Simulation summary

formula	symmetry	theory	result
C17H13NO4	P2_1	r²SCAN+rVV10	b-axis hole mass m_h,b 9.4 m_e; hole effective mass at 17° from the c* axis 15 m_e; hole effective mass at 17 degrees from the crystallographic a direction 38 m_e
YVO3	P6_3cm	r²SCAN+U	basal-plane hole effective mass 7.9 m_e; hole effective mass along [001] 45 m_e
MgTiI4	P2/m	r²SCAN+U+rVV10	b-axis hole mass m_h,b 1.9 m_e; a-axis hole mass m_h,a 2.3 m_e
C4H8F4MoN2O4Zn	P3_121	r²SCAN+rVV10	basal-plane hole effective mass 2.3 m_e; hole effective mass along [001] 16 m_e
Sr3Lu4O9	R32	DFT-r2SCAN	basal-plane hole effective mass 6.0 m_e; hole effective mass along [001] 1.2 m_e
LuAg5F8	I-4	DFT-r2SCAN	basal-plane hole effective mass 3.7 m_e
Cs2TaI4Br2	C2/m	r²SCAN+rVV10	b-axis hole mass m_h,b 5.8 m_e; effective hole mass along the ab-plane normal 8.0 m_e; a-axis hole mass m_h,a 24 m_e
Cs3KHg2F8	P-3m1	DFT-r2SCAN	basal-plane hole effective mass 6.8 m_e; hole effective mass along [001] 11 m_e
C14H11ClN2OS	P-1	r²SCAN+rVV10	a-axis hole mass m_h,a 3.1 m_e
C24H16N2	P-1	r²SCAN+rVV10	effective mass of holes at 11° to the c-axis 0.87 m_e; effective mass of holes in a direction inclined at 6° to [1−10] 6.0 m_e; effective mass of holes in a direction inclined at 17° to [110] 25 m_e
K6Be8O11	P-1	DFT-r2SCAN	effective mass of holes in a direction inclined at 11° to [1−11] 7.5 m_e; effective mass of holes in a direction inclined at 11° to [111] 16 m_e
NaHoP2O7	P2_1/c	DFT-r2SCAN	b-axis hole mass m_h,b 4.7 m_e; effective hole mass along a direction tilted 20° from the normal to the b–c plane 23 m_e